Simulation summary

Mo4MnB2Si in Fmmm, neutral B-on-Si antisite, 32-atom cell by DFT (PBEsol) (remark: not the ground state) => mean outward relaxation of the nearest neighbours around the defect -0.062 Å, largest host-atom relaxation distance 0.093 Å